tetragonal SnCdS$_{2}$ (P4mm, tetragonal), at 1.5 GPa by rev-vdW-DF2 → V/N 22.9 Å³ per atom
tetragonal NbIrCo$_{2}$ (P4/mmm, tetragonal) by DFT-r2SCAN → V/N 12.9 Å³ per atom